LAK on r²SCAN geometries predicts that an In atom (bonded to 5 O; 2.62 Å from the defect) at an O vacancy holding two H (charge 0; as two H on metals; the missing O was bonded to 2 Ga and 1 Zn; nearest metals Ga at 1.9 Å, Zn at 2.1 Å, Ga at 2.2 Å, In at 3.4 Å and Ga at 3.7 Å) in a-InGaZnO4 at a low density of 5.24 g/cm³ (remark: such values missed their lab check, which had only other elements; a learned potential made the glass) has a nuclear quadrupole interaction constant C_Q(¹¹⁵In) of -201 MHz.